Crystal, Symmetry, Case, Functional, Result
Ta2Au(110) surface, "P42/mnm, tetragonal", "Ta6Au2 termination above TaAu2 and, on the other side, TaAu2 termination above Ta2Au2", DFT (r2SCAN), mean surface energy 2.35 J/m²; mean tensile surface stress averaged over directions 1.5 N/m
Hf2Pt2InSb(101) surface, "I-42d, tetragonal", "Pt termination above HfSb and, on the other side, HfSb termination above Pt", DFT (r2SCAN), mean surface energy 1.85 J/m²; empty surface states below conduction bottom 0.52 eV; mean tensile surface stress averaged over directions 1.2 N/m
ScAuGe(10-12) surface, "P63mc, hexagonal", "a half layer of Au termination above Ge and 2 Sc and, on the other side, a half layer of Au termination above Ge", DFT (r2SCAN), mean surface energy 1.27 J/m²; mean tensile surface stress averaged over directions 1.1 N/m
Yb2Ru2O7(110) surface, "Fd-3m, cubic", "YbRuO3 termination above 2 O and, on the other side, 2 O termination above YbRu", DFT (r2SCAN), mean surface energy 1.56 J/m²; mean tensile surface stress averaged over directions 1.3 N/m
SrAg5(0001) surface, "P6/mmm, hexagonal", "SrAg2 termination above 3 Ag and, on the other side, 3 Ag termination above SrAg2", DFT (r2SCAN), mean surface energy 0.85 J/m²; mean tensile surface stress averaged over directions 0.7 N/m
Hg3SeS2(110) surface, "Cc, monoclinic", "Se termination above Hg and Se and, on the other side, Hg termination above S and Hg", r2SCAN+rVV10, mean surface energy 0.43 J/m²; mean tensile surface stress averaged over directions 0.1 N/m
Ba2Sr3InAl5(10-11) surface, "P-6m2, hexagonal", "Ba (out of BaAl) termination above a half layer of Sr and InAl3 and, on the other side, a half layer of Sr termination above Al (out of BaAl) and Al", DFT (r2SCAN), mean surface energy 0.69 J/m²; mean tensile surface stress averaged over directions 0.7 N/m
Hg2GeSiAs4(110) surface, "I-4, tetragonal", "a half layer of As termination above HgGe and, on the other side, a half layer of As termination above As and HgSi", r2SCAN+rVV10, mean surface energy 0.79 J/m²; mean tensile surface stress averaged over directions 0.7 N/m
ScTi2Sn, Cmcm, "(110) surface, ending in Sn over Ti and, on the other side, ending in Sc over Ti", DFT (r2SCAN), mean surface energy 1.92 J/m²; mean tensile surface stress averaged over directions 0.9 N/m
SrV6O11(10-11) surface, "P63/mmc, hexagonal", "O (out of 4 O) termination above V and, on the other side, 3 O (out of 4 O) termination above V and VO4", DFT (r2SCAN), mean surface energy 1.42 J/m²; mean tensile surface stress averaged over directions 0.5 N/m
BaRhIrO6(10-10) surface, "P312, trigonal", "Rh termination above 2 O and, on the other side, BaO2 termination above Ir", DFT (r2SCAN), mean surface energy 1.13 J/m²; mean tensile surface stress averaged over directions -0.3 N/m
Zr4NbC4(110) surface, "I4/m, tetragonal", "Nb termination above ZrC and, on the other side, ZrC termination above C", DFT (r2SCAN), mean surface energy 2.55 J/m²; mean tensile surface stress averaged over directions 0.9 N/m
Ba4ZrO6(01-12) surface, "R-3c, rhombohedral", "O termination above Ba and, on the other side, O termination above 2 Ba", DFT (r2SCAN), mean surface energy 0.92 J/m²; empty surface states below conduction bottom 1.53 eV; mean tensile surface stress averaged over directions -0.2 N/m
BaMg2Pt2(101) surface, "I4/mmm, tetragonal", "Ba termination above Mg and, on the other side, Mg termination above Pt", DFT (r2SCAN), mean surface energy 0.99 J/m²; mean tensile surface stress averaged over directions 0.8 N/m
Rh2MnAl(100) surface, "Fm-3m, cubic", "2 Rh termination above MnAl and, on the other side, MnAl termination above 2 Rh", DFT (r2SCAN), mean surface energy 2.52 J/m²; mean tensile surface stress averaged over directions 1.3 N/m
Ca2Ir3O8(01-12) surface, "R-3m, rhombohedral", "Ir termination above O and, on the other side, O termination above O and Ca", DFT (r2SCAN), mean surface energy 1.36 J/m²; mean tensile surface stress averaged over directions -0.3 N/m
Ba2GdMoO6(001) surface, "C2/m, monoclinic", "O termination above GdMoO2 and, on the other side, O termination above 2 Ba", r2SCAN+U, mean surface energy 0.95 J/m²; mean tensile surface stress averaged over directions 0.8 N/m
Fe9Co7(111) surface, "Pm-3m, cubic", "Fe (out of 4 Fe) termination above FeCo3 and, on the other side, 3 Fe (out of 4 Fe) termination above 4 Co", DFT (r2SCAN), mean surface energy 3.08 J/m²; mean tensile surface stress averaged over directions 2.0 N/m
Ti7SiN8(100) surface, "Fm-3m, cubic", "Ti3SiN4 termination above N and, on the other side, N termination above Ti4N2", DFT (r2SCAN), mean surface energy 1.40 J/m²; mean tensile surface stress averaged over directions 3.9 N/m
Gd2(C3H2O6)3·6H2O(01-12) surface, "R32, rhombohedral", "O (out of HO) termination above H (out of HO) and CHO and, on the other side, O (out of HO) termination above C, H (out of HO) and CHO", r2SCAN+rVV10, mean surface energy 0.56 J/m²; filled surface states above valence top 2.34 eV; empty surface states below conduction bottom 0.17 eV; mean tensile surface stress averaged over directions 0.6 N/m
Ba2Ir3O9(110) surface, "I23, cubic", "O termination above Ir and, on the other side, O termination above O", DFT (r2SCAN), mean surface energy 1.08 J/m²; mean tensile surface stress averaged over directions 0.1 N/m
Sr2Mn3Bi2O2(110) surface, "I4/mmm, tetragonal", "Mn (out of Mn2O2) termination above Sr2MnBi2 and, on the other side, MnO2 (out of Mn2O2) termination above Sr2MnBi2", DFT (r2SCAN), mean surface energy 1.05 J/m²; mean tensile surface stress averaged over directions 1.1 N/m
Y3WO7(001) surface, "C2221, orthorhombic", "2 O termination above YW and, on the other side, Y2O3 termination above 2 O", r2SCAN+U, mean surface energy 1.32 J/m²; filled surface states above valence top 0.35 eV; mean tensile surface stress averaged over directions 0.3 N/m
In4AsP3(100) surface, "Amm2, orthorhombic", "In2P2 termination above In2AsP and, on the other side, In2AsP termination above In2P2", r2SCAN+rVV10, mean surface energy 0.80 J/m²; mean tensile surface stress averaged over directions 0.5 N/m
Ti4SiN2(001) surface, "Cmcm, orthorhombic", "TiSi termination above Ti and, on the other side, Ti termination above N", DFT (r2SCAN), mean surface energy 2.28 J/m²; mean tensile surface stress averaged over directions 3.3 N/m
WMoSe4(0001) surface, "P-6m2, hexagonal", "Se termination above Mo and, on the other side, Se termination above W", r2SCAN+rVV10, mean surface energy 0.20 J/m²; cleavage energy 24.7 meV/Å²; mean tensile surface stress averaged over directions 0.0 N/m
SrIrO4(010) surface, "Pbcm, orthorhombic", "2 O termination above O and, on the other side, Sr termination above 2 O", DFT (r2SCAN), mean surface energy 0.96 J/m²; mean tensile surface stress averaged over directions 0.0 N/m
LaNiSi, I41md, "(112) surface, ending in Ni over La and, on the other side, ending in Si over La", DFT (r2SCAN), mean surface energy 1.11 J/m²; mean tensile surface stress averaged over directions 0.8 N/m
ScHf3N4(210) surface, "Pm-3m, cubic", "Hf2N2 termination above ScHfN2 and, on the other side, ScHfN2 termination above Hf2N2", DFT (r2SCAN), mean surface energy 2.39 J/m²; mean tensile surface stress averaged over directions 2.1 N/m
NdRh3C, Pm-3m, "(111) surface, ending in C over NdRh3 and, on the other side, ending in NdRh3 over C", DFT (r2SCAN), mean surface energy 1.69 J/m²; mean tensile surface stress averaged over directions 2.3 N/m
CaLa3Au2(011) surface, "Pmc21, orthorhombic", "LaAu termination above Ca and, on the other side, Au termination above CaLa", DFT (r2SCAN), mean surface energy 0.88 J/m²; mean tensile surface stress averaged over directions 0.9 N/m
BiSbTe3(0001) surface, "R3m, rhombohedral", "Te termination above Sb and, on the other side, Te termination above Bi", r2SCAN+rVV10, mean surface energy 0.16 J/m²; cleavage energy 20.3 meV/Å²; mean tensile surface stress averaged over directions 0.2 N/m